First-principles data

* diamond cubic Si (Fd-3m, No. 227), pair made of Al on a lattice site and Al on a lattice site, total spin moment of 0 μB in the 0 charge state and 1 μB in the -1 charge state: HISS (remark: such values missed their lab check) Franck–Condon relaxation energy in charge state 0 after a vertical transition from charge state -1 0.29 eV, Huang–Rhys factor in charge state 0, starting from the geometry of charge state -1 11, effective mode energy in charge state 0, one-dimensional 0/-1 configuration coordinate 25 meV, Franck–Condon relaxation energy in charge state -1 after a vertical transition from charge state 0 0.42 eV, Huang–Rhys factor in charge state -1, starting from the geometry of charge state 0 11, effective mode energy in charge state -1, one-dimensional 0/-1 configuration coordinate 38 meV
* 3C-GaP, Ga-site Ir, net magnetization 0 μB (q = 0), 1 μB (q = -1), metastable geometry for q = -1: r2SCAN (remark: the spin is unsure; such values missed their lab check) Franck–Condon relaxation energy in charge state 0 after a vertical transition from charge state -1 0.17 eV, Huang–Rhys factor in charge state 0, starting from the geometry of charge state -1 10, effective mode energy in charge state 0, one-dimensional 0/-1 configuration coordinate 14 meV, Franck–Condon relaxation energy in charge state -1 after a vertical transition from charge state 0 0.14 eV, Huang–Rhys factor in charge state -1, starting from the geometry of charge state 0 9.2, effective mode energy in charge state -1, one-dimensional 0/-1 configuration coordinate 13 meV
* wurtzite AlN (P63mc), Ti on Al's site next to interstitial H, net spin 1 μB at charge +1 and 0 μB at charge 0, in a metastable form at charge 0: r2SCAN (remark: one charge is never the lowest (negative U); a lower electronic state was found; such values missed their lab check) Franck–Condon relaxation energy in charge state +1 after a vertical transition from charge state 0 0.98 eV, Huang–Rhys factor in charge state +1, starting from the geometry of charge state 0 21, effective mode energy in charge state +1, one-dimensional +1/0 configuration coordinate 41 meV, Franck–Condon relaxation energy in charge state 0 after a vertical transition from charge state +1 0.79 eV, Huang–Rhys factor in charge state 0, starting from the geometry of charge state +1 15, effective mode energy in charge state 0, one-dimensional +1/0 configuration coordinate 46 meV
* α-Al2O3, O-site Te, total spin moment of 0 μB in the +4 charge state and 1 μB in the +3 charge state: HISS (remark: it has rearranged away from the named sites; one charge is never the lowest (negative U); an unsure charge correction; such values missed their lab check) Franck–Condon relaxation energy in charge state +4 after a vertical transition from charge state +3 1.68 eV, Huang–Rhys factor in charge state +4, starting from the geometry of charge state +3 40, effective mode energy in charge state +4, one-dimensional +4/+3 configuration coordinate 35 meV, Franck–Condon relaxation energy in charge state +3 after a vertical transition from charge state +4 1.72 eV, Huang–Rhys factor in charge state +3, starting from the geometry of charge state +4 41, effective mode energy in charge state +3, one-dimensional +4/+3 configuration coordinate 35 meV
* bixbyite In2O3 (Ia-3), Mo on In's site next to interstitial H, on the In site with 6 O neighbours at a mean 2.19 Å, net spin 1 μB at charge +3 and 2 μB at charge +2: HISS (remark: the pair isn't bound at some charges; such values missed their lab check) Franck–Condon relaxation energy in charge state +3 after a vertical transition from charge state +2 1.17 eV, Huang–Rhys factor in charge state +3, starting from the geometry of charge state +2 24, effective mode energy in charge state +3, one-dimensional +3/+2 configuration coordinate 45 meV, Franck–Condon relaxation energy in charge state +2 after a vertical transition from charge state +3 1.25 eV, Huang–Rhys factor in charge state +2, starting from the geometry of charge state +3 28, effective mode energy in charge state +2, one-dimensional +3/+2 configuration coordinate 42 meV
* zinc blende Si0.5Ge0.5, Cu interstitial defect, atomically ordered alloy, net magnetization 0 μB/cell (q = +1), 1 μB/cell (q = 0): HSE06 (remark: such values missed their lab check) Franck–Condon relaxation energy in charge state +1 after a vertical transition from charge state 0 0.01 eV, Huang–Rhys factor in charge state +1, starting from the geometry of charge state 0 0.51, effective mode energy in charge state +1, one-dimensional +1/0 configuration coordinate 29 meV, Franck–Condon relaxation energy in charge state 0 after a vertical transition from charge state +1 0.01 eV, Huang–Rhys factor in charge state 0, starting from the geometry of charge state +1 0.49, effective mode energy in charge state 0, one-dimensional +1/0 configuration coordinate 28 meV
* 4H-SiC (P63mc), Ge on Si's site next to a vacancy of C, on the hexagonal site of Si and the quasi-cubic site of C, net spin 1 μB at charge -1 and 0 μB at charge -2: r2SCAN (remark: such values missed their lab check) Franck–Condon relaxation energy in charge state -1 after a vertical transition from charge state -2 0.57 eV, Huang–Rhys factor in charge state -1, starting from the geometry of charge state -2 20, effective mode energy in charge state -1, one-dimensional -1/-2 configuration coordinate 25 meV, Franck–Condon relaxation energy in charge state -2 after a vertical transition from charge state -1 0.66 eV, Huang–Rhys factor in charge state -2, starting from the geometry of charge state -1 18, effective mode energy in charge state -2, one-dimensional -1/-2 configuration coordinate 34 meV
* monoclinic HfO2 (P21/c, No. 14), pair made of a H interstitial defect and Hf-site Y, net magnetization 1 μB (q = -1), 0 μB (q = -2), metastable geometry for q = -2: DD-r2SCAN (remark: one charge is never the lowest (negative U); a lower electronic state was found; the pair isn't bound at some charges; such values missed their lab check) Franck–Condon relaxation energy in charge state -1 after a vertical transition from charge state -2 0.85 eV, Huang–Rhys factor in charge state -1, starting from the geometry of charge state -2 23, effective mode energy in charge state -1, one-dimensional -1/-2 configuration coordinate 28 meV, Franck–Condon relaxation energy in charge state -2 after a vertical transition from charge state -1 0.65 eV, Huang–Rhys factor in charge state -2, starting from the geometry of charge state -1 17, effective mode energy in charge state -2, one-dimensional -1/-2 configuration coordinate 27 meV
* 2H-MoS2 (P63/mmc), Cl on S's site, net spin 0 μB at charge +1 and 1 μB at charge 0: HISS (remark: such values missed their lab check) Franck–Condon relaxation energy in charge state +1 after a vertical transition from charge state 0 0.33 eV, Huang–Rhys factor in charge state +1, starting from the geometry of charge state 0 10, effective mode energy in charge state +1, one-dimensional +1/0 configuration coordinate 32 meV, Franck–Condon relaxation energy in charge state 0 after a vertical transition from charge state +1 0.13 eV, Huang–Rhys factor in charge state 0, starting from the geometry of charge state +1 6.5, effective mode energy in charge state 0, one-dimensional +1/0 configuration coordinate 19 meV
* rhombohedral perovskite AlLaO3, Al-site Mn, total spin moment of 3 μB in the +1 charge state and 4 μB in the 0 charge state: DD-r2SCAN (remark: such values missed their lab check) Franck–Condon relaxation energy in charge state +1 after a vertical transition from charge state 0 1.37 eV, Huang–Rhys factor in charge state +1, starting from the geometry of charge state 0 29, effective mode energy in charge state +1, one-dimensional +1/0 configuration coordinate 42 meV, Franck–Condon relaxation energy in charge state 0 after a vertical transition from charge state +1 1.49 eV, Huang–Rhys factor in charge state 0, starting from the geometry of charge state +1 32, effective mode energy in charge state 0, one-dimensional +1/0 configuration coordinate 41 meV
* rutile GeO2, Ge-site Ag, net magnetization 0 μB (q = +1), 1 μB (q = 0), metastable geometry for q = +1: HSE06 (remark: such values missed their lab check) Franck–Condon relaxation energy in charge state +1 after a vertical transition from charge state 0 0.85 eV, Huang–Rhys factor in charge state +1, starting from the geometry of charge state 0 12, effective mode energy in charge state +1, one-dimensional +1/0 configuration coordinate 63 meV, Franck–Condon relaxation energy in charge state 0 after a vertical transition from charge state +1 0.94 eV, Huang–Rhys factor in charge state 0, starting from the geometry of charge state +1 13, effective mode energy in charge state 0, one-dimensional +1/0 configuration coordinate 65 meV
* rutile TiO2 (P42/mnm), Rh on Ti's site, net spin 3 μB at charge +2 and 2 μB at charge +1: r2SCAN (remark: depends on the cell's size; from an extrapolated curve; such values missed their lab check) Franck–Condon relaxation energy in charge state +2 after a vertical transition from charge state +1 0.66 eV, Huang–Rhys factor in charge state +2, starting from the geometry of charge state +1 15
* β-Si3N4, pair made of a H interstitial defect and N-site O, 3-coordinate N site, mean N–Si bond length 1.73 Å, spin-only moments 0 μB (charge +2) and 1 μB (charge +1): r2SCAN (remark: one charge is never the lowest (negative U); the pair isn't bound at some charges; from an extrapolated curve; such values missed their lab check) Franck–Condon relaxation energy in charge state +1 after a vertical transition from charge state +2 1.88 eV, Huang–Rhys factor in charge state +1, starting from the geometry of charge state +2 43
* diamond-cubic Ge (Fd-3m), Si on Ge's site next to a vacancy of Ge, net spin 0 μB at charge 0 and 1 μB at charge -1, in a metastable form at charge -1: DD-r2SCAN (remark: the spin is unsure; the pair isn't bound at some charges; depends on the cell's size; such values missed their lab check) Franck–Condon relaxation energy in charge state 0 after a vertical transition from charge state -1 0.03 eV, Huang–Rhys factor in charge state 0, starting from the geometry of charge state -1 3.0, effective mode energy in charge state 0, one-dimensional 0/-1 configuration coordinate 9 meV, Franck–Condon relaxation energy in charge state -1 after a vertical transition from charge state 0 0.01 eV, Huang–Rhys factor in charge state -1, starting from the geometry of charge state 0 0.83, effective mode energy in charge state -1, one-dimensional 0/-1 configuration coordinate 10 meV
* C (Fd-3m, No. 227), vanadium on a lattice site, total spin moment of 1 μB in the 0 charge state and 2 μB in the -1 charge state: HSE06 (remark: such values missed their lab check) Franck–Condon relaxation energy in charge state 0 after a vertical transition from charge state -1 0.05 eV, Huang–Rhys factor in charge state 0, starting from the geometry of charge state -1 0.59, effective mode energy in charge state 0, one-dimensional 0/-1 configuration coordinate 86 meV, Franck–Condon relaxation energy in charge state -1 after a vertical transition from charge state 0 0.05 eV, Huang–Rhys factor in charge state -1, starting from the geometry of charge state 0 0.60, effective mode energy in charge state -1, one-dimensional 0/-1 configuration coordinate 89 meV
* HfZrO4 (Pc), La on Zr's site next to a vacancy of O, on the O site with 1 Hf + 2 Zr neighbours at a mean 2.11 Å, net spin 1 μB at charge -2 and 0 μB at charge -3: r2SCAN (remark: one charge is never the lowest (negative U); such values missed their lab check) Franck–Condon relaxation energy in charge state -2 after a vertical transition from charge state -3 0.75 eV, Huang–Rhys factor in charge state -2, starting from the geometry of charge state -3 25, effective mode energy in charge state -2, one-dimensional -2/-3 configuration coordinate 22 meV, Franck–Condon relaxation energy in charge state -3 after a vertical transition from charge state -2 0.62 eV, Huang–Rhys factor in charge state -3, starting from the geometry of charge state -2 19, effective mode energy in charge state -3, one-dimensional -2/-3 configuration coordinate 21 meV